First-principles data

Calculations on a 2D form of ordered MoSe0.5S1.5 (+0.8% biaxial strain in its plane) with GFN1-xTB (tight binding) yield a computed smallest direct gap of 1.308 eV.